Calculated properties

Q: What does r2SCAN+D3(BJ) give for ZnPt$_2$Au (space group I-4m2, tetragonal)?
A: The atomic volume is 15.2 A^3/atom.

Task: estimate the r²SCAN result for Sn$_2$WZrSe$_4$S$_4$ (space group P-1, triclinic).
Answer: atomic volume 25.1 A^3/atom

Q: What does r²SCAN give for CuAu$_5$ (space group P4/mmm, tetragonal)?
A: The atomic volume is 16.5 A^3/atom.

Q: What does optB88-vdW give for Ga$_2$In$_2$PSb$_3$ (space group P3m1, trigonal)?
A: The atomic volume is 30.5 A^3/atom.

Q: What does Stillinger-Weber (force field) give for ordered CdS$_{0.5}$Se$_{0.5}$ (space group I-42d, tetragonal)?
A: The atomic volume is 26.2 A^3/atom.

Task: estimate the r2SCAN+rVV10 result for TiHf$_2$S$_5$Se (space group Cm, monoclinic).
Answer: atomic volume 21.9 A^3/atom

Task: estimate the PET-OMat-S (machine-learned potential) result for TcKRb$_2$O$_4$ (space group I-4, tetragonal) (at 7.5 GPa).
Answer: atomic volume 17.6 A^3/atom

Q: What does r2SCAN+SOC give for Ti$_4$Sc$_3$HfP$_4$ (space group I4mm, tetragonal)?
A: The atomic volume is 16.4 A^3/atom.